Simulation summary

Calculations on a free-standing (101) slab of polar orthorhombic (Pca21) HfO2 with 12 cation layers (c as polar axis, positive polar surface functionalized with OH⁻ and negative one with H⁺, areal density 1 per 36 Å² each) with r2SCAN+rVV10 (remark: the same calculation in HSE06 missed its lab check; sensitive to the arrangement of H; the k-mesh can miss a band edge) yield an IE from the bulk valence band edge (P⁺ face) of 6.38 eV and an ionisation energy from the bulk band edge (polarisation's negative face) of 5.98 eV.
With r²SCAN, we obtain for substitutional Co (Co_Ge) in diamond-cubic germanium [Fd-3m, No. 227] (μ_tot(q = -1) = 2 μB, μ_tot(q = -2) = 3 μB) (remark: depends on the cell's size; this level is far from its measurements; such values missed their lab check) a relaxation energy in charge state -1, from the equilibrium geometry of charge state -2 of 0.02 eV, a Huang–Rhys factor S for relaxation in charge state -1 from the geometry of charge state -2 of 1.6, an accepting-mode phonon energy ħΩ for charge state -1, along the -1/-2 configuration coordinate of 14 meV, a relaxation energy in charge state -2, from the equilibrium geometry of charge state -1 of 0.03 eV, a Huang–Rhys factor S for relaxation in charge state -2 from the geometry of charge state -1 of 1.9 and an accepting-mode phonon energy ħΩ for charge state -2, along the -1/-2 configuration coordinate of 15 meV.
Calculations on lone Pd atom on a one-layer-thick, defect-free h-BN membrane without a substrate (as adsorbed) with r2SCAN+rVV10 yield an electrons lost by Pd according to Bader charge analysis of 0.06 e, a site-projected moment of Pd (Hirshfeld scheme) of 0.00 μ_B, a net magnetic moment (spin) of 0 μ_B and a shortest Pd–N distance d_min of 2.12 Å.
Calculations on the reaction SiH2Cl2(g) → SiH2Cl* + Cl* (dissociative adsorption) at two neighbouring top atoms (bare Si and bare Si) on 4H-SiC (0001) surface with the remaining sites H-covered (A = 0.98 nm² per surface cell) with r2SCAN+rVV10 (remark: its electronic state is in doubt) yield a Bader charge on the reacting Cl atom in the transition state of -0.78 e.
Calculations on yttrium-doped TiO2 anatase (2 Y in place of titanium and 1 vacant oxygen site in 16 formula units) (minimum-energy configuration among those examined, no residual stress, sp. gr. P1, anatase parent-cell axes (a ≤ b), monodomain at constant strain and 0 K) with r2SCAN+rVV10 with PBEsol's Born charges and ε∞ (remark: this method missed its lab check; the anatase cell is probably only metastable; functionals disagree on whether it's polar; the cell is polar, so this may be a frozen ferroelectric's response) yield a mean static dielectric constant ε0 of 41.2, a static dielectric constant along a of 53.1, a static κ along the b axis of 44.3 and a zero-frequency relative permittivity for E ∥ c of 26.2.
With harmonic transition-state theory on r2SCAN+rVV10//rev-vdW-DF2, we obtain for the Langmuir–Hinshelwood step H2* + Br* → HBr* + H* on Si-terminated tetragonal MoSi2(112) (remark: the same calculation in rev-vdW-DF2 missed its lab check on barriers) a 200 °C forward rate constant per site at unit coverages, log10(k/s⁻¹) of -0.5, a 300 °C forward rate constant per site at unit coverages, log10(k/s⁻¹) of 1.2, a 400 °C forward rate constant per site at unit coverages, log10(k/s⁻¹) of 2.3 and a log10(k_rev/s⁻¹) at 300 °C, per site at unit coverages of 10.5.
With transition-state theory on r2SCAN+rVV10, we obtain for the reaction [C4H9S]* + HfCl4 → Cl* + [C4H9S]HfCl3 at a full inhibitor layer of butanethiol (bound by BuSH → C4H9S* + ½ H2; 5.7 per nm²), less one molecule per cell, on bare ruthenium(0001) (A = 1.57 nm², P = 10 Pa) (remark: not checked against measurements; from a constrained structure, not a true saddle; the top may be a constrained point on the way into the layer; with estimated vibrations) a log10(A / s⁻¹) for the reaction from the adsorbed state at 250 °C of 13.0 and a log10[k(250 °C)/s⁻¹] for the adsorbed precursor state reacting of 0.8.
With r²SCAN, we obtain for Mg/W co-substituted wurtzite GaN with cation-site fractions of 25% Mg and 8.33% W (zero stress, one Ga32Mg12W4N48 special quasirandom structure (SQS)) (remark: not checked against measurements) a lattice parameter a of 3.259 Å and a lattice parameter c of 5.227 Å.
Calculations on the initial uptake of MoO2Cl2 after the inhibitor butanethiol (100 Pa; a full layer wherever it stays) on Si(110), with one H on each top Si atom versus amorphous HfO2 with 6.7 OH per nm² (partial pressure of the precursor: 10 Pa) with transition-state theory on rev-vdW-DF2//r2SCAN+rVV10 (no better than guessing on published processes) (remark: this method missed its lab check on sticking probabilities; first steps on ideal surfaces, not a film's selectivity; one patch of a glass that a learned potential made; the limits are for a further step that takes 1 s or no time; this approach missed its lab check on selectivity; uptake on H-terminated Si(110) is rough) yield a lower limit of log10 of the uptake rate on H-terminated Si(110) over that on HfO2 (250 °C) of -10.3 and a upper limit of log10 of the uptake rate on H-terminated Si(110) over that on HfO2 (250 °C) of -5.1.
Calculations on a Ga atom (bonded to 4 O; 3.70 Å from the defect) at an O vacancy (charge 0; the missing O was bonded to 3 In and 1 Ga; nearest metals Ga at 1.8 Å, In at 1.8 Å, In at 2.2 Å, In at 2.5 Å and Ga at 3.3 Å) in a-InGaO (In:Ga = 1:1) with r²SCAN (remark: such values missed their lab check; a learned potential made the glass) yield a ⁷¹Ga quadrupolar coupling constant C_Q of 19.1 MHz and a quadrupole asymmetry parameter η of 0.25.
Calculations on the reaction W((CH3)3CN)2* → W(CH3C(CH2)(CH3)N)((CH3)3CN)* + H* on Si-terminated tetragonal WSi2(112) with optB88-vdW//rev-vdW-DF2 (remark: this method puts whole depositions too far uphill) yield a reaction energy for separately adsorbed reactants and products of -0.66 eV.
With B3LYP-D4/C-PCM with 12 explicit outer waters, we obtain for [MoF4(OH)(H2O)]⁻(aq) (six-coordinate octahedral, total spin 1) an average Mo–F bond length of 1.985 Å, a ⟨r(Mo–OOH)⟩ of 1.933 Å, a d_avg(Mo–OH₂) of 2.130 Å, a number of solute–outer water hydrogen bonds with the solute as donor of 3 and a number of hydrogen bonds donated to the solute by outer-shell water molecules of 6.